Calculated properties

Formula, Symmetry, Functional, Bulk modulus [GPa]
Be2Ge5N8, P21/m, PBEsol, 159
GaNi4Ge3, Pmc21, r²SCAN, 150
AlRu4Si3, P4/mmm, r²SCAN, 269
Ir3LaB2, P6/mmm, r²SCAN, 247
NaSc5Ni4Bi4Te2, P3m1, r²SCAN, 63
CdMgNa2P2, P3m1, r²SCAN, 50
Cu2SrO4, Fmmm, r2SCAN+U, 78
Ti3B3N, Cmcm, r²SCAN, 249
BiNd2Li3Te2O12, I41/acd, r²SCAN, 123
Os5Sc15C19, Cm, r2SCAN+rVV10, 198
Cu3Ni5Mn2Gd2, P2/m, r²SCAN, 129
BeCN2, I-42d, r2SCAN+rVV10, 115